Simulation summary

We ran hybrid DFT (HSE06) on Nb2AgTe4 [P3m1] and found that its N(E) within ~0.2 eV of E<sub>F</sub> is 0.422 states/eV per atom. We ran DFT (r2SCAN) on GeRh<sub>5</sub> [C2/m, no. 12] and found that its N(E) within ~0.2 eV of E<sub>F</sub> is 1.101 states/eV per atom.